[N12] rock-salt PbTe [Fm-3m]: birefringence (extraordinary less ordinary index) = 0.000
[PBEsol] ordered Sn0.2Si0.8C [P3m1]: birefringence (extraordinary less ordinary index) = 0.086